* orthorhombic Al₃Zn₃Zr₂ (space group Pmmm, #47): PET-MAD-S 1.6 (machine-learned potential) mean atomic volume 16.6 Å^3/atom